r²SCAN predicts that Na3BS3 [C2/c] has a root-mean-square displacement of sulfur atoms along a at 298 K of 0.126 Å, an rms vibrational amplitude of S in the b direction at 298 K of 0.125 Å and a 298 K rms displacement ⟨u_c²⟩^(1/2) of sulfur atoms of 0.133 Å.

r²SCAN+rVV10 gives AuBa2N [R-3m, rhombohedral] a 298 K rms displacement ⟨u_c²⟩^(1/2) of barium atoms of 0.151 Å, a square root of the mean-square displacement (MSD) of Ba along an axis normal to c at 298 K of 0.122 Å, a 298 K rms displacement ⟨u_c²⟩^(1/2) of gold atoms of 0.117 Å, a square root of the mean-square displacement (MSD) of Au along an axis normal to c at 298 K of 0.268 Å, a 298 K rms displacement ⟨u_c²⟩^(1/2) of nitrogen atoms of 0.173 Å and a square root of the mean-square displacement (MSD) of N along an axis normal to c at 298 K of 0.130 Å.

r²SCAN predicts that ScNiSi [Pnma] has a root-mean-square displacement of silicon atoms along a at 298 K of 0.079 Å, an rms vibrational amplitude of Si in the b direction at 298 K of 0.066 Å and a 298 K rms displacement ⟨u_c²⟩^(1/2) of silicon atoms of 0.072 Å.

r²SCAN predicts that Cu4Er3Si4 [Immm, orthorhombic] has a root-mean-square displacement of silicon atoms along a at 298 K of 0.068 Å, an rms vibrational amplitude of Si in the b direction at 298 K of 0.080 Å and a 298 K rms displacement ⟨u_c²⟩^(1/2) of silicon atoms of 0.071 Å.

r²SCAN+U predicts that NiO6SbSn [C2/c, monoclinic] has a root-mean-square displacement of nickel atoms along a at 298 K of 0.115 Å, an rms vibrational amplitude of Ni in the b direction at 298 K of 0.063 Å, a 298 K rms displacement ⟨u_c²⟩^(1/2) of nickel atoms of 0.093 Å, a root-mean-square displacement of tin atoms along a at 298 K of 0.059 Å, an rms vibrational amplitude of Sn in the b direction at 298 K of 0.060 Å and a 298 K rms displacement ⟨u_c²⟩^(1/2) of tin atoms of 0.080 Å.

r²SCAN+U predicts that La2MnO6 [C2/c, monoclinic] has a root-mean-square displacement of lanthanum atoms along a at 298 K of 0.084 Å, an rms vibrational amplitude of La in the b direction at 298 K of 0.075 Å, a 298 K rms displacement ⟨u_c²⟩^(1/2) of lanthanum atoms of 0.073 Å, a root-mean-square displacement of manganese atoms along a at 298 K of 0.082 Å, an rms vibrational amplitude of Mn in the b direction at 298 K of 0.077 Å and a 298 K rms displacement ⟨u_c²⟩^(1/2) of manganese atoms of 0.078 Å.

r²SCAN+U+rVV10 predicts that Tl2Mn3Cl8 [C2/m] has a root-mean-square displacement of thallium atoms along a at 298 K of 0.168 Å, an rms vibrational amplitude of Tl in the b direction at 298 K of 0.199 Å, a 298 K rms displacement ⟨u_c²⟩^(1/2) of thallium atoms of 0.182 Å, a root-mean-square displacement of manganese atoms along a at 298 K of 0.163 Å, an rms vibrational amplitude of Mn in the b direction at 298 K of 0.142 Å and a 298 K rms displacement ⟨u_c²⟩^(1/2) of manganese atoms of 0.137 Å.

r²SCAN gives Lu2ZrO5 [Cmcm] a root-mean-square displacement of oxygen atoms along a at 298 K of 0.100 Å, an rms vibrational amplitude of O in the b direction at 298 K of 0.076 Å and a 298 K rms displacement ⟨u_c²⟩^(1/2) of oxygen atoms of 0.072 Å.

r²SCAN gives Ca2P2O7·2H2O [P-1] a root-mean-square displacement of phosphorus atoms along a at 298 K of 0.076 Å, an rms vibrational amplitude of P in the b direction at 298 K of 0.079 Å, a 298 K rms displacement ⟨u_c²⟩^(1/2) of phosphorus atoms of 0.080 Å, a root-mean-square displacement of oxygen atoms along a at 298 K of 0.104 Å, an rms vibrational amplitude of O in the b direction at 298 K of 0.104 Å and a 298 K rms displacement ⟨u_c²⟩^(1/2) of oxygen atoms of 0.109 Å.

r²SCAN+rVV10 predicts that C2H12ClNNa2O8P2 [P21/m, monoclinic] has a root-mean-square displacement of sodium atoms along a at 298 K of 0.130 Å, an rms vibrational amplitude of Na in the b direction at 298 K of 0.131 Å, a 298 K rms displacement ⟨u_c²⟩^(1/2) of sodium atoms of 0.138 Å, a root-mean-square displacement of carbon atoms along a at 298 K of 0.137 Å, an rms vibrational amplitude of C in the b direction at 298 K of 0.132 Å and a 298 K rms displacement ⟨u_c²⟩^(1/2) of carbon atoms of 0.104 Å.

r²SCAN+rVV10 predicts that ordered Sc2Te2.5S0.5 [C2/m, monoclinic] has a root-mean-square displacement of scandium atoms along a at 298 K of 0.100 Å, an rms vibrational amplitude of Sc in the b direction at 298 K of 0.102 Å, a 298 K rms displacement ⟨u_c²⟩^(1/2) of scandium atoms of 0.107 Å, a root-mean-square displacement of tellurium atoms along a at 298 K of 0.105 Å, an rms vibrational amplitude of Te in the b direction at 298 K of 0.099 Å and a 298 K rms displacement ⟨u_c²⟩^(1/2) of tellurium atoms of 0.098 Å.

r²SCAN gives lanthanum oxycarbonate (La2O2(CO3)) [C2/c, monoclinic] a root-mean-square displacement of oxygen atoms along a at 298 K of 0.111 Å, an rms vibrational amplitude of O in the b direction at 298 K of 0.113 Å and a 298 K rms displacement ⟨u_c²⟩^(1/2) of oxygen atoms of 0.088 Å.

r²SCAN predicts that RbNdP4O12 [C2/c] has a root-mean-square displacement of rubidium atoms along a at 298 K of 0.225 Å, an rms vibrational amplitude of Rb in the b direction at 298 K of 0.123 Å, a 298 K rms displacement ⟨u_c²⟩^(1/2) of rubidium atoms of 0.131 Å, a root-mean-square displacement of neodymium atoms along a at 298 K of 0.075 Å, an rms vibrational amplitude of Nd in the b direction at 298 K of 0.082 Å and a 298 K rms displacement ⟨u_c²⟩^(1/2) of neodymium atoms of 0.076 Å.

r²SCAN+rVV10 predicts that O6Sn3W [C2/c, monoclinic] has a root-mean-square displacement of oxygen atoms along a at 298 K of 0.117 Å, an rms vibrational amplitude of O in the b direction at 298 K of 0.127 Å and a 298 K rms displacement ⟨u_c²⟩^(1/2) of oxygen atoms of 0.115 Å.

r²SCAN gives F6MgPdZn [P-31c, trigonal] a 298 K rms displacement ⟨u_c²⟩^(1/2) of fluorine atoms of 0.109 Å and a square root of the mean-square displacement (MSD) of F along an axis normal to c at 298 K of 0.099 Å.

r²SCAN+U gives CoO6TeTi [P-31c, trigonal] a 298 K rms displacement ⟨u_c²⟩^(1/2) of oxygen atoms of 0.077 Å and a square root of the mean-square displacement (MSD) of O along an axis normal to c at 298 K of 0.075 Å.

r²SCAN predicts that Al4Ba3O9 [P-1, triclinic] has a root-mean-square displacement of oxygen atoms along a at 298 K of 0.101 Å, an rms vibrational amplitude of O in the b direction at 298 K of 0.100 Å and a 298 K rms displacement ⟨u_c²⟩^(1/2) of oxygen atoms of 0.104 Å.

r²SCAN+rVV10 predicts that HgAl2Te4 [I-4] has a 298 K rms displacement ⟨u_c²⟩^(1/2) of mercury atoms of 0.155 Å, a square root of the mean-square displacement (MSD) of Hg along an axis normal to c at 298 K of 0.147 Å, a 298 K rms displacement ⟨u_c²⟩^(1/2) of aluminum atoms of 0.113 Å, a square root of the mean-square displacement (MSD) of Al along an axis normal to c at 298 K of 0.119 Å, a 298 K rms displacement ⟨u_c²⟩^(1/2) of tellurium atoms of 0.116 Å and a square root of the mean-square displacement (MSD) of Te along an axis normal to c at 298 K of 0.117 Å.

r²SCAN predicts that LiNOSi [Pca21, orthorhombic] has a root-mean-square displacement of lithium atoms along a at 298 K of 0.103 Å, an rms vibrational amplitude of Li in the b direction at 298 K of 0.100 Å, a 298 K rms displacement ⟨u_c²⟩^(1/2) of lithium atoms of 0.113 Å, a root-mean-square displacement of silicon atoms along a at 298 K of 0.055 Å, an rms vibrational amplitude of Si in the b direction at 298 K of 0.060 Å and a 298 K rms displacement ⟨u_c²⟩^(1/2) of silicon atoms of 0.054 Å.

r²SCAN gives CsNdO2 [P63/mmc, hexagonal] a 298 K rms displacement ⟨u_c²⟩^(1/2) of cesium atoms of 0.120 Å, a square root of the mean-square displacement (MSD) of Cs along an axis normal to c at 298 K of 0.102 Å, a 298 K rms displacement ⟨u_c²⟩^(1/2) of neodymium atoms of 0.088 Å, a square root of the mean-square displacement (MSD) of Nd along an axis normal to c at 298 K of 0.069 Å, a 298 K rms displacement ⟨u_c²⟩^(1/2) of oxygen atoms of 0.096 Å and a square root of the mean-square displacement (MSD) of O along an axis normal to c at 298 K of 0.089 Å.

r²SCAN gives CsNi(CN)2Br [I4/mmm] a 298 K rms displacement ⟨u_c²⟩^(1/2) of cesium atoms of 0.350 Å, a square root of the mean-square displacement (MSD) of Cs along an axis normal to c at 298 K of 0.161 Å, a 298 K rms displacement ⟨u_c²⟩^(1/2) of nickel atoms of 0.154 Å, a square root of the mean-square displacement (MSD) of Ni along an axis normal to c at 298 K of 0.090 Å, a 298 K rms displacement ⟨u_c²⟩^(1/2) of carbon atoms of 0.157 Å and a square root of the mean-square displacement (MSD) of C along an axis normal to c at 298 K of 0.106 Å.

r²SCAN+U gives K2NiF4-type MnO4Sr2 a 298 K rms displacement ⟨u_c²⟩^(1/2) of strontium atoms of 0.065 Å, a square root of the mean-square displacement (MSD) of Sr along an axis normal to c at 298 K of 0.072 Å, a 298 K rms displacement ⟨u_c²⟩^(1/2) of manganese atoms of 0.057 Å, a square root of the mean-square displacement (MSD) of Mn along an axis normal to c at 298 K of 0.051 Å, a 298 K rms displacement ⟨u_c²⟩^(1/2) of oxygen atoms of 0.079 Å and a square root of the mean-square displacement (MSD) of O along an axis normal to c at 298 K of 0.078 Å.

r²SCAN predicts that nickel subsulfide (Ni3S2) [R32, rhombohedral] has a 298 K rms displacement ⟨u_c²⟩^(1/2) of nickel atoms of 0.072 Å, a square root of the mean-square displacement (MSD) of Ni along an axis normal to c at 298 K of 0.074 Å, a 298 K rms displacement ⟨u_c²⟩^(1/2) of sulfur atoms of 0.071 Å and a square root of the mean-square displacement (MSD) of S along an axis normal to c at 298 K of 0.070 Å.

r²SCAN+U gives AsClCo2O4 [P21/m, monoclinic] a root-mean-square displacement of cobalt atoms along a at 298 K of 0.084 Å, an rms vibrational amplitude of Co in the b direction at 298 K of 0.078 Å, a 298 K rms displacement ⟨u_c²⟩^(1/2) of cobalt atoms of 0.095 Å, a root-mean-square displacement of arsenic atoms along a at 298 K of 0.074 Å, an rms vibrational amplitude of As in the b direction at 298 K of 0.069 Å and a 298 K rms displacement ⟨u_c²⟩^(1/2) of arsenic atoms of 0.072 Å.